DFT results

substitutional nitrogen impurity (N_O) in amorphous InGaZnO4 prepared by melt quenching at 3 K/ps, where the removed O had bonds to Ga (1.88 Å), Zn (2.02 and 2.10 Å) and In (2.29 Å)
functional: r²SCAN
remark: a learned potential made the glass; not checked against measurements, and a related check on crystals missed; a single hole may be bound too weakly; one site in one model; includes a lasting rearrangement of the glass
effective two-electron correlation energy (U_eff): -0.27 eV